{"compound": "non-crystalline SiO2 with 4.1 surface OH groups per square nanometer", "system": "MoCl5 adsorbed on a full inhibitor layer of pinacolborane (bound by HBpin + H* → BC6H12O2* + H2; 2.8 per nm²), less one molecule per cell,, 1.45 nm² periodic slab model", "method": "r²SCAN+rVV10", "remark": "one patch of a glass that a learned potential made; the slab has a lower form", "minimum Cl(molecule)–O(surface) distance [angstrom]": 2.99, "height of the precursor's Mo relative to the undisturbed layer's topmost non-H atom [angstrom]": -1.8, "adsorbate net charge from Bader analysis [e]": -0.01}